{"compound": "NaNbS2", "space_group": "P6_3/mmc, no. 194", "system": "+3% (10-10) biaxial strain", "method": "r2SCAN", "wavenumber of the lowest-lying optical phonon at the Brillouin zone centre (negative if imaginary) [cm^-1]": 46.81}
{"compound": "PdPtNi2", "space_group": "R-3m, no. 166", "method": "PBE", "electronic DOS in a window of about ±0.2 eV centered on the Fermi energy [states/eV per atom]": 1.534, "mean carrier speed at the Fermi energy [10⁵ m/s]": 2.857, "spin polarisation near the Fermi level [%]": -73.23, "largest local magnetic moment (spin contribution) [μB]": 0.796, "direction-averaged Drude plasma frequency [eV]": 6.377, "ab-plane unscreened plasma frequency [eV]": 6.658}